crystal & symmetry & method & result \\
\hline
YMoO3 & Pnma & r²SCAN+U & electron effective mass me* along the c direction 0.98 m_0; electron effective mass along the b axis 1.2 m_0; electron effective mass along the a axis 1.6 m_0 \\
LaPO4 & Cmcm & r2SCAN & electron effective mass me* along the c direction 12 m_0; electron effective mass along the b axis 40 m_0 \\
Rb4H2IBr & P2/m & r²SCAN+rVV10 & me* (⊥ ab) 0.38 m_0; electron effective mass along the a axis 0.57 m_0; electron effective mass along the b axis 0.57 m_0 \\
Cs2NaAs & P6_3/mmc & r²SCAN+rVV10 & conduction-band effective mass parallel to the ab plane 0.18 m_0; electron effective mass me* along the c direction 0.26 m_0 \\